## monoclinic HfO2 (P21/c, No. 14), Ba incorporated on the Hf sublattice adjacent to N incorporated on the O sublattice, charge -1, at a 3-fold site of O, C1 symmetry, local vibrational mode: the only one, mainly a stretch of O-N
DFT (r2SCAN) results
fraction of the mode's kinetic energy localized on the defect's N atom: 0.63
modal KE fraction (O neighbour, 1.50 Å from defect N): 0.31